* CdYb [Pm-3m], Cd-site Pb (Pb_Cd), 1-in-16 replacement: r²SCAN+rVV10 ΔE_sub -0.7 eV
* CdSn7O8 [P4mm], Au substituting for Sn (site 1 of 7), 1 in 14: rVV10 (remark: doubtful: the cells may differ in a second way, such as a distortion that only some of them made, so their differences needn't come from the stated change) ΔE_sub 2.0 eV